DFT results

Formula  Case  Theory  Remark  Result
amorphous HfO2 on amorphous In2O3  interstitial H (charge +1; 2.1 Å into the amorphous In2O3 from the interface; nearest its centre are H at 0.0 Å, O at 1.0 Å and O at 2.0 Å) in a stack  PBEsol on HSE06 geometries  atoms' shifts narrowly missed their lab check; one small model of the interface  initial-state shift in the 3d binding energy of one indium atom caused by the defect centered 3.3 Å away 0.18 eV; defect-induced initial-state O 1s binding-energy shift for one atom 3.4 Å from the defect center (lower-valued of 2 site types at that distance) 0.03 eV; defect-induced initial-state O 1s binding-energy shift for one atom 3.4 Å from the defect center (higher-valued of 2 site types at that distance) 0.13 eV; initial-state shift in the 1s binding energy of one oxygen atom caused by the defect centered 3.7 Å away 0.32 eV
cation-terminated In0.5Ga0.5As(001) capped with Al2O3  Ga dangling bond (backed by two As and one O) with Si in place of the Ga (charge +1; spin moment 1 μB; 0.5 Å into the In0.5Ga0.5As from the interface; nearest its centre are Si at 0.0 Å, O at 1.6 Å and As at 2.4 Å) in a stack  PBEsol on HSE06 geometries  atoms' shifts narrowly missed their lab check; one small model of the interface; the alloy is an ordered stand-in; the defect has rebonded away from its first site  initial-state shift in the 3d binding energy of one indium atom caused by the defect centered 4.3 Å away 0.23 eV; initial-state shift in the 3d binding energy of one arsenic atom caused by the defect centered 4.3 Å away 0.30 eV; initial-state shift in the 1s binding energy of one oxygen atom caused by the defect centered 4.4 Å away 0.19 eV